DFT results

DFT-r2SCAN predicts that the Cu3Au-type PtNi3 (111) surface (8.3 Å thin film) has a workfunction of 4.86 eV. r²SCAN+SOC gives a neutral selenium vacancy (site 1 of 3) in Sc6PtSe5 [C2/m] (36-atom supercell, elemental reference states) (remark: doubtful: it includes the strain energy of another functional's geometry) a defect formation enthalpy ΔHf of 4.62 eV. AM05 gives Zr2Co2Au [P4/mbm] an electronic density of states near the Fermi level (within about 0.4 eV) of 0.947 states/eV per atom. DFT (LDA) predicts that Zn substituting for Cu in Cu2PtC6N8H6 [P-3m1] (1 in 6) has a total magnetization of the cell of 0.986 μ_B and a maximum local spin moment of 0.124 μ_B. r²SCAN+SOC gives a neutral indium antisite on the rhodium site in YRhInGa4 [P4/mmm] (28-atom supercell, elemental reference states) a defect formation enthalpy ΔHf of 3.56 eV. MACE-MPA-0 (machine-learned potential) predicts that Y3Co2Sn3 [C2/m] has an atomic volume of 22.4 A^3/atom. DFT-HSE06 gives In2Ga2ZnCuO8 [Pm] a theoretical electronic band gap of 1.91 eV. r²SCAN+SOC predicts that Zr4PtSi [P4/mcc] has a formation energy of -0.81 eV per atom. r²SCAN+SOC predicts that the BaSr8Ca4 (100) surface [I4/m] (7.4 Å thin film) has a workfunction of 2.63 eV. r²SCAN+SOC predicts that the HfZr3Nb (010) surface [P-1] (7.0 Å thin film) has a workfunction of 3.75 eV. WC gives the CsCl-type potassium fluoride (110) surface (11.2 Å thin film) a surface formation energy of 0.36 J/m². rVV10 predicts that Li2PtBr6 [P-31m] (remark: doubtful) has a me* of 1.68 m_0.